Simulation summary

When intermetallic Ag3Cu3Pt [Cmcm] (+1% biaxial strain parallel to (100)) is calculated with r²SCAN, the unit cell dimension a is 3.916 angstrom, the b-axis lattice constant is 26.26 angstrom, the c is 3.994 angstrom, the ρ is 11.47 g/cc, the avg. NN distance rNN is 2.631 angstrom and the min. Cu–1NN distance is 2.465 angstrom.
When Zr2Pt3S3Se7 [P3m1] is calculated with r²SCAN+D3(BJ), the unit cell dimension a is 3.696 angstrom, the c is 27.73 angstrom, the ρ is 7.168 g/cc and the avg. NN distance rNN is 2.537 angstrom.
When TiZrN2 [C2/m] (+0.8% uniaxial strain along [010]) is calculated with r²SCAN, the unit cell dimension a is 13.68 angstrom, the b-axis lattice constant is 3.150 angstrom, the c is 6.234 angstrom, the ρ is 6.368 g/cc, the avg. NN distance rNN is 2.174 angstrom and the min. Zr–1NN distance is 2.218 angstrom.
When PbH3BrClF [Pnma] (at 1 GPa) is calculated with r²SCAN+D3(BJ), the unit cell dimension a is 10.04 angstrom, the b-axis lattice constant is 6.738 angstrom, the c is 7.673 angstrom, the ρ is 4.411 g/cc, the avg. NN distance rNN is 1.922 angstrom and the min. H–1NN distance is 1.732 angstrom.
When iron nickel germanide (Fe2Ni3Ge) [P-3m1] (under 4.5 GPa pressure) is calculated with GGA-PBEsol, the unit cell dimension a is 3.941 angstrom, the c is 9.777 angstrom, the ρ is 9.101 g/cc, the avg. NN distance rNN is 2.340 angstrom, the min. Fe–1NN distance is 2.305 angstrom and the distance from Fe to its farthest first-shell neighbor is 2.677 angstrom.
When FeNi6Ge [P4/mmm] (-0.8% uniaxial strain along [001]) is calculated with GGA-PBEsol, the unit cell dimension a is 3.524 angstrom, the c is 6.943 angstrom, the ρ is 9.255 g/cc, the avg. NN distance rNN is 2.463 angstrom, the min. Ge–1NN distance is 2.492 angstrom and the distance from Ge to its farthest first-shell neighbor is 2.494 angstrom.
When La2Rh2SiGeN2 [Imma] (at 2.5 GPa) is calculated with r²SCAN, the unit cell dimension a is 5.628 angstrom, the b-axis lattice constant is 5.641 angstrom, the c is 16.73 angstrom, the ρ is 7.657 g/cc, the avg. NN distance rNN is 2.095 angstrom and the min. Si–1NN distance is 1.761 angstrom.
When intermetallic LaAu2CdGa2 [P-3m1] is calculated with r²SCAN, the unit cell dimension a is 4.472 angstrom, the c is 7.317 angstrom, the ρ is 10.28 g/cc, the avg. NN distance rNN is 2.766 angstrom, the min. La–1NN distance is 3.274 angstrom and the distance from La to its farthest first-shell neighbor is 3.659 angstrom.